DFT results

Pd3Pt2AuIn6 (Immm); DFT (LDA) (remark: doubtful: it includes the strain energy of another functional's geometry); mixing energy relative to PdPtIn2 and PdAuIn2 in the Fm-3m structure -2.824 meV per atom